Computed values

SnSi4C5 (P3m1), neutral H interstitial, 40-atom cell, from the pure elements / PET-MAD-S 1.6 (machine-learned potential) / formation energy E_f: 1.25 eV
AgHf2N3 (R-3m) / PET-OMAD-S (machine-learned potential) / volume: 13.3 A^3/atom
Cu, Al at a substitutional site (Al_Cu), 1 in 27 / r²SCAN / ΔE_sub: -0.61 eV
Hf2GeSiO8 (C2), In dopant on a Hf site (In_Hf) (site 2 of 2), 1 in 4 / GGA-PBE / cell spin magnetic moment: 1 μB / maximum spin magnetic moment on a single atom: 0.079 μB